Calculated properties

compound  system  method  remark  O K-edge XAS peak cross-section (1st of 2 peaks) [Mb]  O K-edge absorption cross section at the 2nd of 2 peaks [Mb]
non-crystalline InGaZnO4  O atom (of a hydroxyl; neighbours Zn at 2.00 Å (which has 4 O), Zn at 2.15 Å (4 O), In at 2.18 Å (6 O); H at 0.979 Å; 0.98 Å from the defect) at interstitial H (charge +1; as a hydroxyl; nearest metals Zn at 2.5 Å, Zn at 2.5 Å, In at 2.6 Å, Zn at 2.7 Å and Ga at 3.1 Å), spectral broadening 1 eV, measured ZnO peak used as the energy calibration standard  LAK with a full core hole on r2SCAN geometries  not checked against measurements; a learned potential made the glass; includes a lasting rearrangement of the glass  1.21  1.27